We ran PBEsol on Si substituting for Ga (site 3 of 5) in InGa5As4Sb2 in Pmm2 (1 in 10) and found that its substitution energy E_sub is 1.14 eV.

We ran PBEsol on a (110)-oriented tetragonal Ti2FeCoSb2 surface in I-42d (4.1 Å thick) and found that its magnetic moment is 0.16 Bohr magnetons per atom.

When a (100)-oriented orthorhombic KPbF2Br surface in Cmcm (8.9 Å thick) is calculated with r2SCAN, the CBM depth below vacuum is 1.96 eV.

When SrAl5Ga in P4mm is calculated with optB88-vdW (remark: doubtful: it includes the strain energy of another functional's geometry), the formation energy per atom is -0.21 eV atom⁻¹.

When Cu on the Mg site (Cu_{Mg}) in bridgmanite (MgSiO3) in Pnma (1 of 8 replaced) is calculated with PBEsol, the total magnetic moment per cell is 1 Bohr magnetons and the maximum local spin moment is 0.607 Bohr magnetons.

When GaSi2P in I-42d is calculated with HSE06, the average volume per atom is 20.0 A^3/atom.

When hexagonal Ti5Ru in P6_3/mmc is calculated with PBEsol, the formation energy per atom is -0.16 eV atom⁻¹.

When the (11-20) surface of BaNiF6 in R-3m (11.0 Å film) is calculated with HSE06, the average nearest-neighbor distance is 1.894 angstrom, the slab thickness d between the centres of the outermost atoms is 9.859 angstrom and the shortest nearest-neighbor distance is 1.749 angstrom.

We ran PBEsol on a (100)-oriented tetragonal PtAg3 surface in I4/mmm (8.1 Å thick) and found that its theoretical E_g is 0.00 eV.

When monoclinic BaHBr2 in Pm is calculated with r2SCAN, the average volume per atom is 30.5 A^3/atom.

When Ti8AgAuGa6 in I4/mmm is calculated with PBEsol, the average DOS within approximately ±0.4 eV of the Fermi level is 0.809 states/eV per atom and the Ti4AuGa3–Ti4AgGa3 mixing energy (P4/mmm endmembers as reference) is -4.621 meV per atom.

When a (100)-oriented monoclinic Zn2Ge3O8 surface in C2/m (4.8 Å thick) is calculated with HSE06, the E_vac − E_VBM is 7.34 eV.